Computed values

Calculations on tetragonal YNi2B2C [I4/mmm, #139] with rev-vdW-DF2 yield a heat of formation of -0.56 eV/atom.